{"compound": "CuInGeS₄", "space_group": "I4̄", "system": "biaxially strained by +3% in the (100) plane, cell otherwise fixed", "method": "SevenNet-l3i5 (machine-learned potential)", "energy relative to the unstrained cell [meV/atom]": 10.56, "mean in-plane stress, positive in tension [GPa]": 2.316}
{"compound": "In₂Ga₃As₄Sb", "space_group": "R3m", "system": "(0001) in-plane biaxial strain of +1%", "method": "SG4", "energy relative to the unstrained cell [meV/atom]": 1.797, "mean in-plane stress, positive in tension [GPa]": 1.154}
{"compound": "Pb₄SnS₄Se", "space_group": "R3̄m", "system": "(0001) in-plane biaxial strain of -2%", "method": "DFT-PBEsol", "energy relative to the unstrained cell [meV/atom]": 5.324, "mean in-plane stress, positive in tension [GPa]": -1.673}
{"compound": "CdZn₃Se₃Te", "space_group": "P3m1", "system": "uniaxial strain ε = +1.5% along [112̄0]", "method": "PBEsol+U", "energy relative to the unstrained cell [meV/atom]": 0.677, "uniaxial stress, positive in tension [GPa]": 0.786}
{"compound": "Ca2SnF8", "space_group": "C2/m", "system": "+0.75% shear strain between [010] and [001]", "method": "vdW-DF", "energy relative to the unstrained cell [meV/atom]": 0.022, "shear stress [GPa]": 0.077}
{"compound": "TiPd₇", "space_group": "Fm3̄m", "system": "biaxially strained by +3% in the (001) plane, cell otherwise fixed", "method": "PET-OMat-S (machine-learned potential)", "energy relative to the unstrained cell [meV/atom]": 28.35, "mean in-plane stress, positive in tension [GPa]": 9.260}
{"compound": "orthorhombic lanthanum scandate", "space_group": "Pnma", "system": "uniaxial strain ε = -1.2% along [010]", "method": "DFT-r2SCAN", "energy relative to the unstrained cell [meV/atom]": 1.284, "uniaxial stress, positive in tension [GPa]": -2.608}
{"compound": "6H-silicon carbide", "space_group": "P6₃mc", "system": "(112̄0) in-plane biaxial strain of +2%", "method": "DFT-PBEsol", "energy relative to the unstrained cell [meV/atom]": 13.78, "mean in-plane stress, positive in tension [GPa]": 10.39}